1. Ba2AgAs (space group R-3m, rhombohedral): DFT-PBEsol (remark: doubtful) orientationally averaged electronic relative permittivity ε_r,∞ 11.76, direction-averaged n(0) 3.430
2. CuAlGaS3Br (space group Cm, monoclinic): r2SCAN+D3(BJ) orientationally averaged electronic relative permittivity ε_r,∞ 5.383, direction-averaged n(0) 2.320
3. SrCaMgS3 (space group C2/c): AK13 orientationally averaged electronic relative permittivity ε_r,∞ 4.082, direction-averaged n(0) 2.020
4. Au3NbTe4 (space group P-43m, cubic): DFT-PBEsol (remark: doubtful) orientationally averaged electronic relative permittivity ε_r,∞ 11.29, mean phonon thermal conductivity κ_ph at a temperature of 300 K 3.596 W/(m K), directionally averaged lattice thermal conductivity at 300 K without isotope scattering 3.612 W/(m K), direction-averaged n(0) 3.360
5. Li4RaSb2 (space group R-3m): DFT-PBEsol (remark: doubtful) orientationally averaged electronic relative permittivity ε_r,∞ 10.07, direction-averaged n(0) 3.174
6. La2Pd2O5 (space group P42/m, tetragonal): DFT-r2SCAN orientationally averaged electronic relative permittivity ε_r,∞ 6.573, direction-averaged n(0) 2.564
7. RbPbSbBr2Cl4 (space group C2, monoclinic): DFT-PBEsol orientationally averaged electronic relative permittivity ε_r,∞ 3.494, direction-averaged n(0) 1.869
8. YTiNO2 (space group I212121, orthorhombic): DFT-r2SCAN orientationally averaged electronic relative permittivity ε_r,∞ 7.164, direction-averaged n(0) 2.677
9. Cs3AuC4N4 (space group R3c, rhombohedral): r2SCAN+D3(BJ)-ATM orientationally averaged electronic relative permittivity ε_r,∞ 2.570, direction-averaged n(0) 1.603, n_e − n_o -0.002
10. Mg3Zn2Se5 (space group I-4m2): DFT-r2SCAN orientationally averaged electronic relative permittivity ε_r,∞ 4.997, direction-averaged n(0) 2.235, n_e − n_o -0.042
11. baddeleyite-type TaNO, +1% biaxial strain parallel to (001): r2SCAN+D3(BJ)-ATM orientationally averaged electronic relative permittivity ε_r,∞ 7.886, direction-averaged n(0) 2.808
12. BaSrSc4S4Se4 (space group C222, orthorhombic): DFT-r2SCAN orientationally averaged electronic relative permittivity ε_r,∞ 5.058, direction-averaged n(0) 2.249
13. Ba3Sr3As2PBr3 (space group Cm), +3.6% biaxial strain in the (010) plane: DFT-PBEsol (remark: doubtful) orientationally averaged electronic relative permittivity ε_r,∞ 5.855, direction-averaged n(0) 2.420
14. Zn3AsCl3 (space group Pm, monoclinic): DFT-PBEsol (remark: doubtful) orientationally averaged electronic relative permittivity ε_r,∞ 4.671, direction-averaged n(0) 2.161
15. Ca4Si2Se7S (space group Pm, monoclinic), (100) biaxial strain, ε_∥ = +1.6%, ε_⊥ = 0: r2SCAN+D4 orientationally averaged electronic relative permittivity ε_r,∞ 5.238, direction-averaged n(0) 2.289
16. Li2Ca2Br3Cl3 (space group P1, triclinic): DFT-PBEsol orientationally averaged electronic relative permittivity ε_r,∞ 3.166, direction-averaged n(0) 1.779
17. CdZn3SeTe3 (space group Pmm2): DFT-PBEsol (remark: doubtful) orientationally averaged electronic relative permittivity ε_r,∞ 8.811, direction-averaged n(0) 2.968
18. SrSnO3 (strontium stannate) (space group Imma, orthorhombic): DFT-PBEsol orientationally averaged electronic relative permittivity ε_r,∞ 4.469, direction-averaged n(0) 2.114
19. CaPbSe2 (space group R-3m, rhombohedral): DFT-PBEsol (remark: doubtful) orientationally averaged electronic relative permittivity ε_r,∞ 8.972, direction-averaged n(0) 2.995
20. Mg3Te2S (space group Cc, monoclinic): DFT-PBEsol orientationally averaged electronic relative permittivity ε_r,∞ 5.304, direction-averaged n(0) 2.303
21. InAlGa2Se6 (space group Cm): DFT-PBEsol (remark: doubtful) orientationally averaged electronic relative permittivity ε_r,∞ 10.29, direction-averaged n(0) 3.208
22. RbScTe2 (space group P63/mmc, hexagonal), (0001) biaxial strain, ε_∥ = +1.6%, ε_⊥ = 0: EV93 orientationally averaged electronic relative permittivity ε_r,∞ 7.080, direction-averaged n(0) 2.661
23. NH4At (space group P-43m): DFT-r2SCAN orientationally averaged electronic relative permittivity ε_r,∞ 3.669, direction-averaged n(0) 1.915, n_e − n_o 0.000
24. In3AlP3As (space group Cm, monoclinic): DFT-PBEsol (remark: doubtful) orientationally averaged electronic relative permittivity ε_r,∞ 10.97, direction-averaged n(0) 3.312